Simulation summary

| compound | method | remark | result |
|---|---|---|---|
| amorphous Ge42S38Te20 | r2SCAN+rVV10 | a learned potential made the glass | density (d) 4.033 g/cm3; Young's modulus of elasticity 22.5 GPa; mean coordination number ⟨r⟩ 2.82; bond length averaged over all bonds 2.422 Å; formation energy relative to the pure elements -0.127 eV per atom |
| amorphous Hf0.63Al0.37O0.726N0.726 | r²SCAN | a learned potential made the glass | static relative permittivity 18.9 |
| amorphous H50C37Si7O6 at 1.902 g/cm³ | r2SCAN with HSE06's shift | a learned potential made the glass; this method failed a lab check: refractive index | RI at 633 nm 1.853 |
| amorphous Sb40Ge10Se50 | r2SCAN with HSE06's shift | a learned potential made the glass | RI at 1550 nm 3.640 |